Simulation summary

HSE run on Ca2BiGaO6 (P21/c), lithium replacing calcium (Li_Ca) finished: (3+/-) charge transition level above the VBM = 1.00 eV, (3+/-) charge transition level below the CBM = 1.75 eV
r²SCAN run on nisbite (nickel diantimonide), (101) facet, outermost layer Sb, subsurface Ni finished: electron work function = 4.8 eV